Calculated properties

PBEsol run on Rb2CuCl2Br2 (Cmce), (110) surface, 9.8 Å film finished: mean NN distance = 2.599 Å, geometric slab thickness excluding atomic radii = 9.212 Å, shortest interatomic distance = 2.237 Å
HSE06 run on Cd1 S3 Zn2(10-10) slab (No. 157), film thickness 5.8 Å finished: mean NN distance = 2.324 Å, geometric slab thickness excluding atomic radii = 4.058 Å, shortest interatomic distance = 2.259 Å